| Compound | Space group | System | Functional | Result |
|---|---|---|---|---|
| SrRhIrGe2 | #119 | (110) biaxial strain, ε = +0.5% | r2SCAN | strain normal to the (110) plane -0.230 % |
| W2Re2S5Te3 | #156 | (0001) biaxial strain, ε = -2% | r2SCAN+D3(BJ) | computed band gap 0.0 eV |
| Pt4Cu3 | #139 | - | EAM (force field) | elastic constant C44 88.85 GPa; Poisson's ratio (Hill average) 0.359; longitudinal speed of sound in a polycrystal 3.990 km/s; transverse speed of sound in a polycrystal 1.869 km/s; elastic Debye temperature 264.6 K |
| NaLi2MoO4 | #112 | - | r2SCAN | onset of strong absorption (10 per μm) 4.806 eV; reflectance at 589 nm 11.03 %; refractive index at 589 nm 1.987; extinction coefficient at 589 nm 0.106; refractive index at 193 nm 2.026; extinction coefficient at 193 nm 0.864 |